Crystal  Space group  System  Functional  Remark  Result
SnSiO4  Cmmm  -1% biaxial strain in the (010) plane  GGA-PBEsol  without LO-TO splitting  maximum zone-center phonon frequency (no LO-TO splitting) 850 cm-1
orthorhombic Mn-Co-Pt-Pd compound MnCo3Pt2Pd2  Pmmm  -  AM05  -  D(E) averaged from about 0.2 eV below to about 0.2 eV above EF 1.537 states/eV per atom; degree of spin polarisation around EF -26.83 %; maximum spin magnetic moment on a single atom 2.760 Bohr magnetons
orthorhombic CsGeI2Br  Pmmm  +2% uniaxial strain parallel to [100]  GGA-PBE  -  atomic volume 41.1 Å3/atom
rhombohedral Hg-In compound HgIn  R-3m  -  PET-OMAD-S (machine-learned potential)  -  lowest zone-centre optic mode frequency (negative when imaginary) 77.29 cm-1